First-principles data

| Compound | System | Method | Remark | Ru 3d5/2 binding energy (referenced to the Fermi level, calibrated to one measured line) [eV] | Ru 3d5/2 binding energy shift relative to the substrate peak [eV] |
|---|---|---|---|---|---|
| Ru(0001), with a quarter layer of O in hcp hollows (2×2) | surface Ru atom (bonded to H and 9 Ru, and to Si of the adsorbate; 1.1 Å below the adsorbate-free surface's top heavy atom) beside reacted SiH2(NEt2)2 (split into C8H20N2Si (on O and Ru) and 2 × H (on Ru)), coverage 0.57 per nm² | RPBE ΔSCF on r²SCAN+rVV10 geometries | its lab check passed, but had no case like this; other products may be lower | 279.90 | -0.10 |